Relaxed structures from a DFT study of CH2CHCH2 adsorbed on Ir(211) precovered with 7.3 CO per nm²

They can include metastable forms and reference structures, such as a clean host or a free molecule. Learned potentials proposed many of the starting structures, and made any amorphous part.

A slab (C11H5Ir72O8), relaxed in rev-vdW-DF2 with the first 36 atoms held:
96
Lattice="10.5678 0 0 -2.1136 10.3543 0 0 0 25" pbc="T T F"
Ir 9.511 0.863 6
Ir 7.397 2.589 6
Ir 5.284 4.314 6
Ir 3.17 6.04 6
Ir 1.057 7.766 6
Ir -1.057 9.492 6
Ir 3.523 0 6.788
Ir 1.409 1.726 6.788
Ir -0.705 3.451 6.788
Ir 7.75 5.177 6.788
Ir 5.636 6.903 6.788
Ir 3.523 8.629 6.788
Ir 5.988 0.863 7.575
Ir 3.875 2.589 7.575
Ir 1.761 4.314 7.575
Ir -0.352 6.04 7.575
Ir 8.102 7.766 7.575
Ir 5.988 9.492 7.575
Ir 0 0 8.363
Ir 8.454 1.726 8.363
Ir 6.341 3.451 8.363
Ir 4.227 5.177 8.363
Ir 2.114 6.903 8.363
Ir 0 8.629 8.363
Ir 2.466 0.863 9.151
Ir 0.352 2.589 9.151
Ir 8.806 4.314 9.151
Ir 6.693 6.04 9.151
Ir 4.579 7.766 9.151
Ir 2.466 9.492 9.151
Ir 7.045 0 9.938
Ir 4.932 1.726 9.938
Ir 2.818 3.451 9.938
Ir 0.705 5.177 9.938
Ir -1.409 6.903 9.938
Ir 7.045 8.629 9.938
Ir 9.498 0.86 10.713
Ir 7.398 2.577 10.708
Ir 5.273 4.298 10.702
Ir 3.158 6.041 10.708
Ir 1.054 7.755 10.714
Ir -1.073 9.474 10.707
Ir 1.398 1.721 11.47
Ir 9.851 3.44 11.517
Ir 7.746 5.169 11.485
Ir 5.62 6.889 11.486
Ir 3.514 8.617 11.518
Ir 1.405 10.342 11.473
Ir 5.975 0.859 12.314
Ir 3.893 2.588 12.277
Ir 1.746 4.319 12.299
Ir -0.352 6.031 12.297
Ir 8.1 7.775 12.296
Ir 5.976 9.489 12.299
Ir 8.442 1.712 13.066
Ir 6.341 3.464 13.061
Ir 4.226 5.152 13.082
Ir 2.104 6.894 13.057
Ir -0.012 8.651 13.078
Ir -2.104 10.349 13.067
Ir 2.451 0.869 13.749
Ir 6.684 6.024 13.767
Ir 0.329 2.52 13.985
Ir 8.746 4.285 13.98
Ir 4.553 7.685 13.989
Ir 2.392 9.475 13.975
Ir 4.955 1.809 14.592
Ir 2.808 3.393 14.556
Ir 0.738 5.208 14.598
Ir -1.401 6.93 14.589
Ir 7.057 8.634 14.592
Ir 4.921 10.346 14.601
C 0.07 1.913 15.711
C 4.311 7.111 15.726
C 1.863 9.13 15.713
C 8.487 4.05 15.791
H 5.671 3.912 16.187
C 6.813 0.069 16.439
C 5.577 2.839 16.386
C 1.076 5.363 16.415
C -1.22 7.105 16.436
C 7.127 8.899 16.436
C 3.14 3.263 16.64
C 4.282 2.347 16.692
O -0.071 1.547 16.799
H 6.454 2.386 16.836
O 4.178 6.76 16.821
O 1.544 8.934 16.808
O 8.389 3.936 16.939
H 3.399 4.279 16.967
H 2.238 2.897 17.146
H 4.163 1.382 17.197
O 1.293 5.49 17.546
O 6.637 0.089 17.586
O -1.103 7.224 17.58
O 7.191 9.069 17.578

A slab (C11H5Ir72O8), relaxed in rev-vdW-DF2 with the first 36 atoms held:
96
Lattice="10.5678 0 0 -2.1136 10.3543 0 0 0 25" pbc="T T F"
Ir 9.511 0.863 6
Ir 7.397 2.589 6
Ir 5.284 4.314 6
Ir 3.17 6.04 6
Ir 1.057 7.766 6
Ir -1.057 9.492 6
Ir 3.523 0 6.788
Ir 1.409 1.726 6.788
Ir -0.705 3.451 6.788
Ir 7.75 5.177 6.788
Ir 5.636 6.903 6.788
Ir 3.523 8.629 6.788
Ir 5.988 0.863 7.575
Ir 3.875 2.589 7.575
Ir 1.761 4.314 7.575
Ir -0.352 6.04 7.575
Ir 8.102 7.766 7.575
Ir 5.988 9.492 7.575
Ir 0 0 8.363
Ir 8.454 1.726 8.363
Ir 6.341 3.451 8.363
Ir 4.227 5.177 8.363
Ir 2.114 6.903 8.363
Ir 0 8.629 8.363
Ir 2.466 0.863 9.151
Ir 0.352 2.589 9.151
Ir 8.806 4.314 9.151
Ir 6.693 6.04 9.151
Ir 4.579 7.766 9.151
Ir 2.466 9.492 9.151
Ir 7.045 0 9.938
Ir 4.932 1.726 9.938
Ir 2.818 3.451 9.938
Ir 0.705 5.177 9.938
Ir -1.409 6.903 9.938
Ir 7.045 8.629 9.938
Ir 9.499 0.854 10.707
Ir 7.393 2.577 10.709
Ir 5.281 4.304 10.7
Ir 3.155 6.033 10.707
Ir 1.054 7.763 10.712
Ir -1.067 9.474 10.711
Ir 1.404 1.716 11.47
Ir 9.85 3.45 11.48
Ir 7.752 5.164 11.493
Ir 5.618 6.888 11.486
Ir 3.519 8.617 11.514
Ir 1.394 10.345 11.508
Ir 5.96 0.863 12.316
Ir 3.882 2.575 12.292
Ir 1.756 4.334 12.283
Ir -0.357 6.044 12.296
Ir 8.094 7.771 12.295
Ir 5.979 9.495 12.301
Ir 10.551 0.018 13.064
Ir 8.465 1.718 13.085
Ir 6.342 3.455 13.061
Ir 4.233 5.148 13.083
Ir 2.112 6.895 13.051
Ir -0.016 8.624 13.055
Ir 0.36 2.585 13.758
Ir 6.689 6.014 13.772
Ir 2.395 0.834 13.977
Ir 8.769 4.257 13.984
Ir 4.573 7.686 13.989
Ir 2.417 9.453 13.964
Ir 7.038 0.001 14.598
Ir 4.964 1.826 14.605
Ir 2.782 3.427 14.559
Ir 0.731 5.194 14.588
Ir 9.146 6.906 14.598
Ir 7.073 8.646 14.591
C 1.821 0.502 15.701
C 4.396 7.075 15.723
C 2.002 8.958 15.698
C 8.664 3.81 15.77
H 5.719 3.952 16.152
C 6.806 0.086 16.435
C 5.62 2.883 16.371
C 1.065 5.365 16.406
C 7.184 9.016 16.415
C -1.326 7.003 16.455
C 3.178 3.301 16.633
C 4.33 2.394 16.695
O 1.473 0.33 16.791
H 6.501 2.431 16.815
O 4.313 6.698 16.814
O 1.754 8.66 16.787
O 8.656 3.551 16.899
H 3.43 4.322 16.953
H 2.279 2.937 17.146
H 4.227 1.443 17.231
O 1.284 5.497 17.535
O 7.285 9.261 17.541
O 6.626 0.109 17.582
O -1.264 7.067 17.608

A slab (C11H5Ir72O8), relaxed in rev-vdW-DF2 with the first 36 atoms held:
96
Lattice="10.5678 0 0 -2.1136 10.3543 0 0 0 25" pbc="T T F"
Ir 9.511 0.863 6
Ir 7.397 2.589 6
Ir 5.284 4.314 6
Ir 3.17 6.04 6
Ir 1.057 7.766 6
Ir -1.057 9.492 6
Ir 3.523 0 6.788
Ir 1.409 1.726 6.788
Ir -0.705 3.451 6.788
Ir 7.75 5.177 6.788
Ir 5.636 6.903 6.788
Ir 3.523 8.629 6.788
Ir 5.988 0.863 7.575
Ir 3.875 2.589 7.575
Ir 1.761 4.314 7.575
Ir -0.352 6.04 7.575
Ir 8.102 7.766 7.575
Ir 5.988 9.492 7.575
Ir 0 0 8.363
Ir 8.454 1.726 8.363
Ir 6.341 3.451 8.363
Ir 4.227 5.177 8.363
Ir 2.114 6.903 8.363
Ir 0 8.629 8.363
Ir 2.466 0.863 9.151
Ir 0.352 2.589 9.151
Ir 8.806 4.314 9.151
Ir 6.693 6.04 9.151
Ir 4.579 7.766 9.151
Ir 2.466 9.492 9.151
Ir 7.045 0 9.938
Ir 4.932 1.726 9.938
Ir 2.818 3.451 9.938
Ir 0.705 5.177 9.938
Ir -1.409 6.903 9.938
Ir 7.045 8.629 9.938
Ir 9.51 0.853 10.708
Ir 7.392 2.571 10.697
Ir 5.268 4.305 10.697
Ir 3.16 6.037 10.708
Ir 1.048 7.752 10.711
Ir -1.069 9.479 10.711
Ir 1.406 1.71 11.537
Ir 9.865 3.432 11.472
Ir 7.743 5.168 11.459
Ir 5.617 6.9 11.472
Ir 3.509 8.623 11.537
Ir 1.4 10.343 11.515
Ir 5.99 0.859 12.292
Ir 3.871 2.589 12.292
Ir 1.756 4.308 12.299
Ir -0.339 6.039 12.294
Ir 8.098 7.779 12.294
Ir 5.983 9.486 12.299
Ir 8.439 1.734 13.068
Ir 6.357 3.471 13.056
Ir 4.239 5.163 13.068
Ir 2.104 6.895 13.058
Ir -0.007 8.62 13.06
Ir 8.449 10.344 13.058
Ir 8.77 4.303 13.751
Ir 6.69 6.001 13.751
Ir 2.435 0.835 13.878
Ir 2.445 9.454 13.878
Ir 0.279 2.542 13.987
Ir 4.55 7.684 13.986
Ir 5.044 1.863 14.619
Ir 2.809 3.448 14.599
Ir 0.712 5.202 14.59
Ir 9.09 6.819 14.61
Ir 7.07 8.642 14.59
Ir 4.93 10.344 14.599
C -0.329 2.274 15.71
C 4.413 7.028 15.708
C 2.055 0.192 15.907
H 1.184 8.113 15.861
C 1.894 8.943 15.907
H -0.734 9.687 15.864
C 5.8 2.786 16.036
C 1.32 10.234 16.116
C 1.002 5.55 16.395
C 8.837 6.519 16.431
C 7.356 9.01 16.391
C 6.963 0.112 16.45
H 1.675 1.026 16.498
C 2.95 3.402 16.45
H 2.787 8.731 16.495
H 4.057 0.638 16.606
O 9.858 2.122 16.792
O 4.341 6.62 16.788
O 6.309 3.408 16.87
O 1.206 5.824 17.502
O 8.647 6.294 17.548
O 7.587 9.275 17.495
O 6.884 0.183 17.605
O 3.041 3.346 17.605

A slab (C11H5Ir72O8), relaxed in rev-vdW-DF2 with the first 36 atoms held:
96
Lattice="10.5678 0 0 -2.1136 10.3543 0 0 0 25" pbc="T T F"
Ir 9.511 0.863 6
Ir 7.397 2.589 6
Ir 5.284 4.314 6
Ir 3.17 6.04 6
Ir 1.057 7.766 6
Ir -1.057 9.492 6
Ir 3.523 0 6.788
Ir 1.409 1.726 6.788
Ir -0.705 3.451 6.788
Ir 7.75 5.177 6.788
Ir 5.636 6.903 6.788
Ir 3.523 8.629 6.788
Ir 5.988 0.863 7.575
Ir 3.875 2.589 7.575
Ir 1.761 4.314 7.575
Ir -0.352 6.04 7.575
Ir 8.102 7.766 7.575
Ir 5.988 9.492 7.575
Ir 0 0 8.363
Ir 8.454 1.726 8.363
Ir 6.341 3.451 8.363
Ir 4.227 5.177 8.363
Ir 2.114 6.903 8.363
Ir 0 8.629 8.363
Ir 2.466 0.863 9.151
Ir 0.352 2.589 9.151
Ir 8.806 4.314 9.151
Ir 6.693 6.04 9.151
Ir 4.579 7.766 9.151
Ir 2.466 9.492 9.151
Ir 7.045 0 9.938
Ir 4.932 1.726 9.938
Ir 2.818 3.451 9.938
Ir 0.705 5.177 9.938
Ir -1.409 6.903 9.938
Ir 7.045 8.629 9.938
Ir 9.493 0.843 10.707
Ir 7.382 2.563 10.709
Ir 5.282 4.312 10.693
Ir 3.149 6.019 10.709
Ir 1.042 7.744 10.706
Ir -1.061 9.487 10.699
Ir 1.409 1.71 11.472
Ir 9.839 3.428 11.483
Ir 7.729 5.171 11.484
Ir 5.636 6.881 11.485
Ir 3.505 8.599 11.483
Ir 1.394 10.351 11.471
Ir 5.983 0.885 12.301
Ir 3.881 2.598 12.281
Ir 1.784 4.311 12.301
Ir -0.358 6.061 12.288
Ir 8.108 7.774 12.286
Ir 6.01 9.49 12.288
Ir 10.564 0.015 13.061
Ir 6.345 3.449 13.069
Ir 4.225 5.182 13.068
Ir 0.015 8.627 13.06
Ir 8.48 1.753 13.245
Ir 2.135 6.933 13.245
Ir 0.38 2.57 13.763
Ir 8.785 4.33 13.761
Ir 4.6 7.746 13.761
Ir 2.444 9.515 13.763
Ir 2.412 0.797 13.97
Ir 6.648 5.984 13.995
Ir 4.915 1.703 14.569
Ir 2.804 3.439 14.574
Ir -1.395 6.937 14.582
Ir 7.076 8.65 14.582
Ir 0.638 5.087 14.681
Ir 4.857 10.272 14.684
C 8.212 1.505 15.218
C 1.928 6.638 15.217
C 2.03 0.315 15.71
C 6.504 5.774 15.817
O 8.552 1.984 16.244
O 2.313 7.079 16.244
H 4.162 4.96 16.34
H 6.116 3.285 16.385
C 0.251 4.469 16.399
C -1.071 7.15 16.405
C 7.232 9.017 16.402
C 4.343 9.761 16.403
C 5.399 2.467 16.483
C 3.466 4.13 16.47
C 4.013 2.817 16.653
O 1.806 0.03 16.809
O 6.45 5.683 16.972
H 5.76 1.668 17.134
H 3.375 2.079 17.146
H 2.618 4.383 17.108
O 0.036 4.086 17.467
O -0.827 7.292 17.527
O 7.331 9.291 17.522
O 4.022 9.467 17.473

A slab (C8Ir72O8), relaxed in rev-vdW-DF2 with the first 36 atoms held:
88
Lattice="10.5678 0 0 -2.1136 10.3543 0 0 0 25" pbc="T T F"
Ir 9.511 0.863 6
Ir 7.397 2.589 6
Ir 5.284 4.314 6
Ir 3.17 6.04 6
Ir 1.057 7.766 6
Ir -1.057 9.492 6
Ir 3.523 0 6.788
Ir 1.409 1.726 6.788
Ir -0.705 3.451 6.788
Ir 7.75 5.177 6.788
Ir 5.636 6.903 6.788
Ir 3.523 8.629 6.788
Ir 5.988 0.863 7.575
Ir 3.875 2.589 7.575
Ir 1.761 4.314 7.575
Ir -0.352 6.04 7.575
Ir 8.102 7.766 7.575
Ir 5.988 9.492 7.575
Ir 0 0 8.363
Ir 8.454 1.726 8.363
Ir 6.341 3.451 8.363
Ir 4.227 5.177 8.363
Ir 2.114 6.903 8.363
Ir 0 8.629 8.363
Ir 2.466 0.863 9.151
Ir 0.352 2.589 9.151
Ir 8.806 4.314 9.151
Ir 6.693 6.04 9.151
Ir 4.579 7.766 9.151
Ir 2.466 9.492 9.151
Ir 7.045 0 9.938
Ir 4.932 1.726 9.938
Ir 2.818 3.451 9.938
Ir 0.705 5.177 9.938
Ir -1.409 6.903 9.938
Ir 7.045 8.629 9.938
Ir 9.5 0.856 10.717
Ir 7.399 2.583 10.707
Ir 5.273 4.302 10.698
Ir 3.164 6.041 10.707
Ir 1.051 7.753 10.717
Ir -1.075 9.47 10.711
Ir 1.39 1.715 11.469
Ir 9.848 3.435 11.52
Ir 7.741 5.166 11.483
Ir 5.626 6.893 11.483
Ir 3.509 8.61 11.521
Ir 1.402 10.334 11.469
Ir 5.999 0.844 12.257
Ir 3.879 2.595 12.255
Ir 1.739 4.323 12.258
Ir -0.349 6.016 12.312
Ir 8.104 7.772 12.303
Ir 5.962 9.492 12.312
Ir 8.44 1.711 13.06
Ir 6.325 3.453 13.087
Ir 4.231 5.164 13.089
Ir 2.101 6.886 13.06
Ir -0.012 8.64 13.077
Ir -2.1 10.347 13.077
Ir 2.463 0.862 13.752
Ir 6.678 6.024 13.765
Ir 0.341 2.521 13.994
Ir 8.743 4.275 13.984
Ir 4.553 7.697 13.985
Ir 2.398 9.467 13.994
Ir 4.862 1.738 14.496
Ir 2.843 3.389 14.496
Ir 7.032 0.048 14.606
Ir 0.754 5.181 14.607
Ir -1.41 6.912 14.595
Ir 7.057 8.639 14.594
C 0.085 1.98 15.745
C 8.237 3.944 15.735
C 4.346 7.149 15.742
C 1.896 9.088 15.734
C 6.848 0.565 16.386
C 1.282 5.164 16.393
C -1.195 6.99 16.447
C 7.095 8.948 16.434
O -0.075 1.653 16.84
O 7.932 3.759 16.833
O 4.237 6.824 16.844
O 1.587 8.848 16.82
O 6.768 0.871 17.501
O 1.595 5.193 17.508
O -1.069 7.052 17.594
O 7.144 9.141 17.573
